Q: What does r2SCAN meta-GGA give for ZrNiGe2 (P4/nmm, No. 129)?
A: The magnetization is 0.11 T and the spin polarization P at the Fermi energy is 13 %.

Task: estimate the r2SCAN meta-GGA result for ZnNiCr4Se8 (F-43m).
Answer: magnetization 0.41 T and spin polarization P at the Fermi energy 99 %

Q: What does r2SCAN meta-GGA give for Y2Ga (Pmmn, No. 59)?
A: The magnetization is 0.14 T and the spin polarization P at the Fermi energy is 59 %.

Q: What does r2SCAN meta-GGA give for Mn3B2 (P4/mbm, No. 127)?
A: The magnetization is 1.48 T and the spin polarization P at the Fermi energy is 56 %.

Task: estimate the r2SCAN+rVV10 result for AgCu2PdCl6 (R-3).
Answer: magnetization 0.056 T and spin polarization P at the Fermi energy 100 %

Task: estimate the r2SCAN meta-GGA result for Y4NiBi (P21/m, No. 11).
Answer: magnetization 0.050 T and spin polarization P at the Fermi energy 15 %

Task: estimate the r2SCAN+rVV10 result for CH4EuNaO7P2 (P21/c, No. 14).
Answer: magnetization 0.42 T

Task: estimate the r2SCAN meta-GGA result for FePd6In (P4/mmm, No. 123).
Answer: magnetization 0.44 T and spin polarization P at the Fermi energy -29 %

Task: estimate the r2SCAN meta-GGA result for Sc4CoAl3 (P4/mmm, No. 123).
Answer: magnetization 0.056 T and spin polarization P at the Fermi energy 24 %

Q: What does r2SCAN meta-GGA give for Fe7C3 (Pnma)?
A: The magnetization is 1.91 T and the spin polarization P at the Fermi energy is -46 %.

Q: What does r2SCAN meta-GGA give for Mn3NiPt4 (Cmmm, No. 65)?
A: The magnetization is 0.54 T and the spin polarization P at the Fermi energy is -25 %.

Task: estimate the r2SCAN+U result for Fe3Sb(PO4)6 (R3, No. 146).
Answer: magnetization 0.23 T and spin polarization P at the Fermi energy -100 %

Q: What does r2SCAN meta-GGA give for Fr2Cu3SnF12 (R-3m)?
A: The magnetization is 0.039 T.

Task: estimate the r2SCAN meta-GGA result for Cs2TiF7 (C2/c).
Answer: magnetization 0.064 T

Task: estimate the r2SCAN meta-GGA result for ScPdZn4 (F-43m, No. 216).
Answer: magnetization 0.057 T and spin polarization P at the Fermi energy 21 %

Task: estimate the r2SCAN meta-GGA result for CrPd8Au2 (C2/m).
Answer: magnetization 0.18 T and spin polarization P at the Fermi energy 49 %

Q: What does r2SCAN meta-GGA give for Fe2Co5Ge (Pbam)?
A: The magnetization is 1.76 T and the spin polarization P at the Fermi energy is -47 %.

Q: What does r2SCAN meta-GGA give for HfZr5Co6 (Immm, No. 71)?
A: The magnetization is 0.35 T and the spin polarization P at the Fermi energy is 53 %.

Q: What does r2SCAN+rVV10 give for Rb2AcUTe4 (P2/m)?
A: The magnetization is 0.11 T.

Q: What does r2SCAN meta-GGA give for Rb2Np3RuO12 (R-3m, No. 166)?
A: The magnetization is 0.11 T and the spin polarization P at the Fermi energy is -100 %.

Q: What does r2SCAN meta-GGA give for NiIr3 (I4/mmm)?
A: The magnetization is 0.27 T and the spin polarization P at the Fermi energy is -19 %.

Q: What does r2SCAN meta-GGA give for La4ZnSi (F-43m, No. 216)?
A: The magnetization is 0.081 T and the spin polarization P at the Fermi energy is -7 %.

Q: What does r2SCAN meta-GGA give for Ba8Ni2Cu (C2/m, No. 12)?
A: The magnetization is 0.012 T and the spin polarization P at the Fermi energy is 4 %.

Q: What does r2SCAN+U give for SrCaCoF6 (P-31c, No. 163)?
A: The magnetization is 0.25 T.

Q: What does r2SCAN meta-GGA give for Y2Nb2Ge2C (I4/mmm, No. 139)?
A: The magnetization is 0.025 T and the spin polarization P at the Fermi energy is -6 %.

Q: What does r2SCAN meta-GGA give for Co5Ni2Rh (Pmmn)?
A: The magnetization is 1.51 T and the spin polarization P at the Fermi energy is -57 %.

Task: estimate the r2SCAN+U result for KSrFeAmO6 (F-43m).
Answer: magnetization 0.70 T

Q: What does r2SCAN meta-GGA give for Ni6ZnGa (P4/mmm, No. 123)?
A: The magnetization is 0.32 T and the spin polarization P at the Fermi energy is -59 %.

Q: What does r2SCAN meta-GGA give for FeIr2Al3 (P4/mmm, No. 123)?
A: The magnetization is 0.017 T and the spin polarization P at the Fermi energy is -25 %.

Task: estimate the r2SCAN meta-GGA result for SrHg4F12 (Im-3).
Answer: magnetization 0.019 T and spin polarization P at the Fermi energy 2 %

Task: estimate the r2SCAN meta-GGA result for FeNi9Sn2 (P4/mmm, No. 123).
Answer: magnetization 0.50 T and spin polarization P at the Fermi energy -46 %

Q: What does r2SCAN meta-GGA give for NpMn2 (Fd-3m, No. 227)?
A: The magnetization is 0.42 T and the spin polarization P at the Fermi energy is -67 %.
In the lab, it shows a saturation moment per atom of 0.133 μB (Laves phase, polycrystal, 5 K, extrapolated to saturation).